Computed values

We ran rev-vdW-DF2 on an ordered monolayer of the silanetriol C6H8O3Si (O-H* + R-Si(OH)3 → O-Si(OH)2R* + H2O, R = phenyl) on (101) surface of α-cristobalite SiO2 with a single-silanol density of 4.9 nm⁻² (remark: not checked against measurements; the silanes aren't cross-linked; a small difference, which magnifies errors; at one density or more, includes a rearrangement of the surface) and found that its incremental reaction energy per added molecule (2.45 → 4.90 nm⁻², negative if exothermic) is -0.6 eV.